Simulation summary

Within DFT-PBEsol, a 2D sheet of Mg1 O1 is found to have a mean in-plane stiffness (2D Young's modulus) of 120.5 N/m. Within DFT-PBE, a sheet of GeI2 is found to have a mean in-plane stiffness (2D Young's modulus) of 23.92 N/m. A sheet of BiSbTe3 was studied in PET-OMat-S (machine-learned potential), where its mean in-plane stiffness (2D Young's modulus) equals 45.22 N/m. A 2D sheet of S3 Sb2 was studied in PET-OMAD-S (machine-learned potential), where its mean in-plane stiffness (2D Young's modulus) equals 50.48 N/m. A sheet of AgBr was studied in DFT-PBEsol, where its mean in-plane stiffness (2D Young's modulus) equals 9.76 N/m. Within DFT (LDA), a sheet of LiO4Br is found to have a mean in-plane stiffness (2D Young's modulus) of 16.98 N/m. A 2D sheet of Pb2 S1 Se1 was studied in PET-MAD-S 1.6 (machine-learned potential), where its mean in-plane stiffness (2D Young's modulus) equals 31.53 N/m. A 2D sheet of Cd1 F2 was studied in DFT-r2SCAN, where its mean in-plane stiffness (2D Young's modulus) equals 41.20 N/m. A 2D sheet of Cl3 Ga1 was studied in SevenNet-0 (machine-learned potential), where its mean in-plane stiffness (2D Young's modulus) equals 23.99 N/m. A 2D sheet of Cl1 Li1 O4 was studied in DFT-PBEsol, where its mean in-plane stiffness (2D Young's modulus) equals 23.64 N/m. Within DFT (LDA), a 2D sheet of Bi1 Sb1 Se1 Te2 is found to have a mean in-plane stiffness (2D Young's modulus) of 60.30 N/m. Within DFT-PBE, a 2D sheet of B1 N1 is found to have a mean in-plane stiffness (2D Young's modulus) of 276.1 N/m. A sheet of TiSeTe was studied in PET-OMAD-S (machine-learned potential), where its mean in-plane stiffness (2D Young's modulus) equals 34.92 N/m. A 2D sheet of Bi2 S3 was studied in PET-OMat-S (machine-learned potential), where its mean in-plane stiffness (2D Young's modulus) equals 59.80 N/m. A 2D sheet of Nb1 Se6 Sn1 Zr1 was studied in PET-OMAD-S (machine-learned potential), where its mean in-plane stiffness (2D Young's modulus) equals 46.44 N/m. A 2D sheet of B1 Sb1 was studied in DFT-PBE, where its mean in-plane stiffness (2D Young's modulus) equals 87.05 N/m.